Crystal & Symmetry & Theory & Result & experiment \\
\hline
SrF2 & P-62m & r2SCAN, harmonic & min ω_opt(Γ) (r2SCAN, < 0 if imaginary) 64 cm^-1; highest Γ-point phonon frequency without LO-TO splitting (r2SCAN) 392 cm^-1; lowest phonon frequency at cell-doubling wave vectors from r2SCAN (negative values denote imaginary modes) 61 cm^-1; max. imag. phonon freq. (r2SCAN, listed as negative, 0 if none) 0 cm^-1; highest r2SCAN phonon frequency 415 cm^-1; average phonon frequency ⟨ω⟩ calculated with r2SCAN 213 cm^-1 & SrF2 (fluorite, Fm-3m): highest zone-centre phonon = 383 cm⁻¹ (300 K) \\
delafossite AgScO2 & R-3m & r²SCAN & net magnetic moment μ 0.00 Bohr magnetons per atom & - \\